Computed values

| compound | case | functional | distance between Si and its nearest neighbor O in the 0 charge state [angstrom] | Δr(Si) from the lattice site, q = 0 [angstrom] |
|---|---|---|---|---|
| rhombohedral BaTiO$_3$ | substitutional Si impurity at the O site | DFT-r2SCAN | 1.75 | 0.44 |